{"formula": "WS2", "sg": "Pa-3", "xc": "DFT (LDA)", "density of states N(E) averaged over approximately EF ± 0.4 eV [states/eV per atom]": 0.978, "energy difference ΔE with respect to the R3m phase [meV per atom]": 648.0}
{"formula": "Ti2C", "sg": "No. 227", "case": "-3% biaxial strain parallel to (001)", "xc": "DFT-PBE", "density of states N(E) averaged over approximately EF ± 0.4 eV [states/eV per atom]": 0.561, "energy difference ΔE with respect to the unstrained lattice [meV per atom]": 15.75, "mean in-plane stress σ∥ (positive = tensile) [GPa]": -6.363}
{"formula": "Al8C3Sn3", "sg": "No. 12", "xc": "DFT-PBE", "remark": "doubtful", "density of states N(E) averaged over approximately EF ± 0.4 eV [states/eV per atom]": 0.250}
{"formula": "NiCo3Si8", "sg": "No. 65", "case": "pressure: 5 GPa", "xc": "DFT-PBEsol", "density of states N(E) averaged over approximately EF ± 0.4 eV [states/eV per atom]": 0.249}
{"formula": "SiWO5", "sg": "Pmmm", "case": "at 8 GPa", "xc": "DFT (r2SCAN)", "density of states N(E) averaged over approximately EF ± 0.4 eV [states/eV per atom]": 0.225}
{"formula": "NaYIr5Ag5", "sg": "Cmm2", "xc": "DFT-PBEsol", "density of states N(E) averaged over approximately EF ± 0.4 eV [states/eV per atom]": 0.631}
{"formula": "Al2CuRu", "sg": "No. 65", "xc": "DFT-PBE", "density of states N(E) averaged over approximately EF ± 0.4 eV [states/eV per atom]": 0.310}
{"formula": "Sn2Mo2Se3Te5", "sg": "P3m1", "xc": "rev-vdW-DF2", "density of states N(E) averaged over approximately EF ± 0.4 eV [states/eV per atom]": 0.361}
{"formula": "CoMnP", "sg": "No. 62", "xc": "DFT (LDA)", "density of states N(E) averaged over approximately EF ± 0.4 eV [states/eV per atom]": 0.652, "near-EF spin polarization [%]": -12.95, "highest spin moment of any atom [μ_B]": 2.343}
{"formula": "Al12CuIr3", "sg": "No. 25", "xc": "DFT (r2SCAN)", "density of states N(E) averaged over approximately EF ± 0.4 eV [states/eV per atom]": 0.222}
{"formula": "Zr2HfCo6Si6", "sg": "No. 12", "case": "-0.8% biaxial strain parallel to (001)", "xc": "DFT (r2SCAN)", "density of states N(E) averaged over approximately EF ± 0.4 eV [states/eV per atom]": 0.476, "energy difference ΔE with respect to the unstrained lattice [meV per atom]": 2.310, "mean in-plane stress σ∥ (positive = tensile) [GPa]": -3.467}
{"formula": "ReMoWSe9", "sg": "P3m1", "xc": "DFT (LDA)", "remark": "doubtful", "density of states N(E) averaged over approximately EF ± 0.4 eV [states/eV per atom]": 0.682}